DFT results

formula; case; functional; remark; result
the reactant complex of the gas-phase oxidative addition CoCp(CO) + CH3CH2I → Co(C2H5)CpI(CO); triplet; r2SCAN-D4//ωB97X-D3(BJ); not checked against measurements; enthalpy at 298 K relative to the separated reactants -34.7 kJ/mol
fluorinated (0001)-oriented alpha-phase Al₂O₃, fluorine areal density 10.2×10¹⁴ cm⁻²; reaction Al* + 3 F* + SiI4(g) → Al vacancy + AlF2I(g) + SiFI3(g) at a top Al atom (originally bonded to 3 F and 3 O), on a reconstructed surface, cell area 1.37 nm²; RPBE//r2SCAN+rVV10; "r2SCAN+rVV10 missed its lab check on which materials etch; the starting site has a lower form; the surface has many rebuilt forms, and lower ones may exist"; overall reaction energy per atom removed 2.64 eV
H2O adsorbed on Ge(100)-(2×1), with one Cl on each dimer atom; coverage 0.78 per nm², intact; ωB97M-V//r2SCAN+rVV10; not checked against measurements; adsorption energy (negative if bound) -0.61 eV
H interstitial defect in amorphous InGaZnO₄, cooling rate = 3 K/ps; -; HSE06 + transition-state theory with r2SCAN prefactors; "a learned potential made the glass; the activation energy is too high, to judge by measurements"; standard deviation over samples of the activation energy of the defect's diffusivity (charge +1, 100 to 400 °C) 0.20 eV
polar orthorhombic (Pca21) ZrO2 with Ba on 9.38% of the cation sites and compensating vacancies on 4.69% of the O sites; stress-free, one quasi-random Zr29Ba3O61 cell; r2SCAN+rVV10; the polar phase is strongly distorted; "effective coordination number of Ba 7.0; mean bond length of Ba 2.586 Å; effective coordination number of Zr 6.3; mean bond length of Zr 2.138 Å; effective coordination number of O 3.2; mean bond length of O 2.143 Å"
GaP (gallium phosphide); O-on-P substitution paired with a Zn-on-Ga substitution, charge 0, C3v symmetry, local vibrational mode: the 2nd highest of 2, in a phonon gap; r²SCAN; its lab check passed, but had no case like this; "harmonic wavenumber 278 cm-1; harmonic wavenumber (64-site cell, one k-point) 275 cm-1; harmonic wavenumber (¹⁸O in place of ¹⁶O at the defect's O) 268 cm-1"
bare Ru(0001); "reaction Hf(NEtMe)4 → Hf(NEtMe)3* + NEtMe* (Hf(NEtMe)4 = tetrakis(ethylmethylamido)hafnium) at a full inhibitor layer of butylphosphonic acid (bound by BuPO3H2 → PC4H10O3* + ½ H2; 5.7 per nm²), 1.57 nm² cell"; optB88-vdW//r2SCAN+rVV10; "not checked against measurements; a surface atom is drawn up, over an unknown barrier; the reference layer relaxed to a lower form; the top may be a constrained point on the way into the layer"; "transition-state energy (relative to the separated reactants) 6.10 eV; shift of the transition-state energy by the inhibitor (inhibited less uninhibited surface, each at its best site) 8.41 eV"
m-HfO₂ (111) slab in vacuum (P21/c, 5 cation layers); 1 O per face in a 49 Å² surface unit cell, each replaced with 2 F; one-shot HSE06 on r2SCAN+rVV10 orbitals and geometries; "not checked against measurements; the k-mesh can miss a band edge"; "ionisation energy (mean of both faces) 8.66 eV; electron affinity (mean of both faces) 2.85 eV; computed band gap (counting any surface states) 5.80 eV"
amorphous Si₃N₄ with surface densities of 4.3 NH₂ and 4.3 NH per nm²; "reaction Mo(CO)6 → MoC6O6(NH2)* (in which the surface's Si-N bond parts, with what it took from the surface in brackets) at a full inhibitor layer of methanesulfonic acid (bound by MeSO3H + NH2* → CH3SO3* + NH3; 3.4 per nm²), less one molecule per cell,, 1.16 nm² supercell"; r2SCAN+rVV10; "not checked against measurements; its edge-sharing tetrahedra may be unusually reactive; one patch of a glass that a learned potential made; the slab has a lower form"; "transition-state energy (relative to the separated reactants) 1.36 eV; activation barrier (from the adsorbed state) 2.06 eV; shift of the transition-state energy by the inhibitor (inhibited less uninhibited surface, each at its best site) 0.37 eV; reaction energy (from the separated reactants to the adsorbed products) 0.21 eV"
the reaction Mo(N(CH3)2)* → Mo* + N(CH3)2* on Si-terminated hexagonal MoSi2(10-11); -; harmonic transition-state theory on rev-vdW-DF2; "this method missed its lab check on barriers; the saddle has no imaginary mode on a rigid slab"; "log10 of the forward rate constant in s⁻¹ (200 °C) 3.1; log10 of the forward rate constant in s⁻¹ (300 °C) 4.6; log10 of the forward rate constant in s⁻¹ (400 °C) 5.7; log10 of the backward rate constant in s⁻¹ (300 °C, per site at unit coverages) 9.5"
rutile TiO2 with 2 Al for Ti and 1 O vacancy in 16 formula units; lowest arrangement found, (001) film at -1% biaxial strain, space group Fmm2; r2SCAN+rVV10; "not checked against measurements; the rutile cell can't hold a distortion that may lower it"; "effective coordination number of Ti 5.6; largest displacement of Ti from its ideal site 0.40 Å; largest displacement of O from its ideal site 0.19 Å"
one F atom filling a single Ti vacancy 4.7 Å beneath the Si-terminated (111) facet of TiSi₂ (C54); lattice parameters a < b < c, F moves off the lattice site on relaxation; RPBE on rescaled rev-vdW-DF2 geometries; "the same calculation in rev-vdW-DF2 missed its lab check on pure metals; the clean surface is partly reconstructed"; substitution energy (F taken from gaseous HF minus ½ H2, Ti returned to solid Ti) 4.65 eV